GaAl4As5 (I-4), (100) surface, 9.0 Å film
functional: DFT-PBEsol
nearest-neighbor distance averaged over all atoms: 2.491 Å
separation of the film's two opposite outermost atomic planes: 7.915 Å
shortest interatomic distance d_min: 2.443 Å

ferroelectric LiTaO3, (11-20) slab, slab thickness = 10.2 Å
functional: DFT (LDA)
nearest-neighbor distance averaged over all atoms: 1.884 Å
separation of the film's two opposite outermost atomic planes: 9.479 Å
shortest interatomic distance d_min: 1.785 Å

ferroelectric LiNbO3 (R3c), (11-20) surface, 10.3 Å film
functional: DFT-r2SCAN
nearest-neighbor distance averaged over all atoms: 1.876 Å
separation of the film's two opposite outermost atomic planes: 9.603 Å
shortest interatomic distance d_min: 1.762 Å

TaNbGa6 (C2/m), (010) slab, slab thickness = 3.8 Å
functional: DFT-PBE
nearest-neighbor distance averaged over all atoms: 2.589 Å
separation of the film's two opposite outermost atomic planes: 2.770 Å
shortest interatomic distance d_min: 2.560 Å

Pb2SeTe (R-3m), (11-20) surface, 8.9 Å film
functional: DFT-PBEsol
nearest-neighbor distance averaged over all atoms: 2.899 Å
separation of the film's two opposite outermost atomic planes: 6.900 Å
shortest interatomic distance d_min: 2.852 Å

InGa3Se4 (Cm), atomically thin sheet, 1L
functional: r²SCAN+D3(BJ)
nearest-neighbor distance averaged over all atoms: 2.475 Å
separation of the outermost nuclei along the surface normal: 5.044 Å
cell length a: 3.812 Å
lattice constant b: 6.617 Å

CoNiAs2 (Pnnm), (001) slab, slab thickness = 5.4 Å
functional: DFT-PBE
nearest-neighbor distance averaged over all atoms: 2.313 Å
separation of the film's two opposite outermost atomic planes: 3.648 Å
shortest interatomic distance d_min: 2.270 Å

TaNbO5 (P2_1/m), (010) slab, slab thickness = 7.7 Å
functional: DFT-PBEsol
nearest-neighbor distance averaged over all atoms: 1.868 Å
separation of the film's two opposite outermost atomic planes: 6.278 Å
shortest interatomic distance d_min: 1.830 Å

Mg6SiGe2 (Immm), (001) slab, slab thickness = 20.2 Å
functional: DFT-PBEsol
nearest-neighbor distance averaged over all atoms: 2.729 Å
separation of the film's two opposite outermost atomic planes: 18.08 Å
shortest interatomic distance d_min: 2.686 Å

PdNi2 (P-3m1), (10-10) slab, slab thickness = 4.6 Å
functional: DFT-PBE
nearest-neighbor distance averaged over all atoms: 2.429 Å
separation of the film's two opposite outermost atomic planes: 3.252 Å
shortest interatomic distance d_min: 2.366 Å

YAl3N4 (C2/m), (100) slab, slab thickness = 14.8 Å
functional: DFT-PBE
nearest-neighbor distance averaged over all atoms: 1.985 Å
separation of the film's two opposite outermost atomic planes: 13.91 Å
shortest interatomic distance d_min: 1.774 Å

W3Ge2Si4 (C2/m), (100) surface, 11.8 Å film
functional: DFT (LDA)
nearest-neighbor distance averaged over all atoms: 2.509 Å
separation of the film's two opposite outermost atomic planes: 11.16 Å
shortest interatomic distance d_min: 2.390 Å

CoNiCuAl3 (Amm2), (010) slab, slab thickness = 6.1 Å
functional: DFT-r2SCAN
nearest-neighbor distance averaged over all atoms: 2.446 Å
separation of the film's two opposite outermost atomic planes: 4.519 Å
shortest interatomic distance d_min: 2.374 Å

PbBr2 (P63mc), sheet, 1 layer
functional: rVV10
nearest-neighbor distance averaged over all atoms: 3.083 Å
separation of the outermost nuclei along the surface normal: 3.463 Å
cell length a: 4.418 Å

AgTiGe, slab model of the (10-10) surface, roughly 12 angstroms thick, using the ordered phase's crystallographic axes, outermost silver atoms replaced by zinc
functional: DFT-PBE
nearest-neighbor distance averaged over all atoms: 2.637 Å
separation of the outermost nuclei along the surface normal: 10.10 Å
shortest interatomic distance between a substituted site and the remainder of the film: 2.750 Å

rutile TiO2 (P4_2/mnm), (001) slab, slab thickness = 5.9 Å
functional: DFT-PBEsol
nearest-neighbor distance averaged over all atoms: 1.794 Å
separation of the film's two opposite outermost atomic planes: 4.654 Å
shortest interatomic distance d_min: 1.773 Å

MgZnO2 (P3m1), (11-20) surface, 6.6 Å film
functional: DFT-PBE
nearest-neighbor distance averaged over all atoms: 1.928 Å
separation of the film's two opposite outermost atomic planes: 5.037 Å
shortest interatomic distance d_min: 1.889 Å

delta-AuSn, (10-10) slab, slab thickness = 7.5 Å
functional: DFT-PBEsol
nearest-neighbor distance averaged over all atoms: 2.778 Å
separation of the film's two opposite outermost atomic planes: 5.794 Å
shortest interatomic distance d_min: 2.769 Å

Cu2InAl3 (Fmm2), (110) surface, 8.6 Å film
functional: DFT-PBEsol
nearest-neighbor distance averaged over all atoms: 2.515 Å
separation of the film's two opposite outermost atomic planes: 7.217 Å
shortest interatomic distance d_min: 2.433 Å

211 MAX phase Zr2AlC, (11-20) slab, slab thickness = 4.9 Å
functional: DFT (LDA)
nearest-neighbor distance averaged over all atoms: 2.301 Å
separation of the film's two opposite outermost atomic planes: 3.113 Å
shortest interatomic distance d_min: 2.148 Å

SiC (P-6m2), atomically thin sheet, 3-layer stack
functional: rev-vdW-DF2
nearest-neighbor distance averaged over all atoms: 1.787 Å
separation of the outermost nuclei along the surface normal: 6.659 Å
mean interlayer distance: 3.324 Å

HfGe2 (Cmcm), (010) slab, slab thickness = 22.1 Å
functional: DFT-PBEsol
nearest-neighbor distance averaged over all atoms: 2.686 Å
separation of the film's two opposite outermost atomic planes: 20.22 Å
shortest interatomic distance d_min: 2.616 Å

PdNiGeSi (Pmn2_1), (100) slab, slab thickness = 6.9 Å
functional: DFT-PBEsol
nearest-neighbor distance averaged over all atoms: 2.320 Å
separation of the film's two opposite outermost atomic planes: 5.191 Å
shortest interatomic distance d_min: 2.261 Å

beta-TaNO, (001) slab, slab thickness = 7.6 Å
functional: DFT (LDA)
nearest-neighbor distance averaged over all atoms: 1.945 Å
separation of the film's two opposite outermost atomic planes: 7.230 Å
shortest interatomic distance d_min: 1.900 Å